Computed values

DFT (r2SCAN) gives one sulfur atom introduced into the amorphous Ti₃₅Al₁₅N₅₀ structure (averaged over cells, most stable site half occupied in equilibrium with ideal triplet S₂ gas) (remark: not checked against measurements; a site's energy may be too low, if the glass itself settled; a most stable site has a host atom moved to another place, and a lower one may have been missed; the glass itself settled at a site, which makes this unsure; a learned potential made the glass) a log₁₀(P_gas/1 bar) at T = 25 °C of -83.4, a log₁₀(P_gas/1 bar) at T = 100 °C of -64.7 and a log₁₀(P_gas/1 bar) at T = 400 °C of -31.5.
RPBE on rescaled r2SCAN geometries gives one nitrogen atom introduced into the amorphous W₃₆Si₁₄N₅₀ structure (averaged over structural models, half occupation of the deepest site at equilibrium with ideal-gas N₂) (remark: not checked against measurements; the glass itself settled at a site, which makes this unsure; a learned potential made the glass) a log₁₀(P_gas/1 bar) at T = 25 °C of -21.4, a log₁₀(P_gas/1 bar) at T = 100 °C of -15.2 and a log₁₀(P_gas/1 bar) at T = 400 °C of -4.4.